## hydroxylated α-cristobalite SiO2(101) (single silanols, 4.9 OH/nm²), band of the bend of OH bonded to Hf and Si (one mode per cell) at the reacting site after the step Hf-O-H* + ZnEt2 → Hf-O-ZnEt* + C2H6 (earlier: HfCl4 binds at O-H and loses Cl as HCl, then H2O replaces the grafted group's Cl with OH, releasing HCl (three times)), 1.6 nm² supercell
PBEsol results
remark: not checked against measurements; another conformer than in r2SCAN+rVV10; the product may have lower forms; rough, from few k-points
infrared intensity (per cell, summed over both in-plane directions): 150 km/mol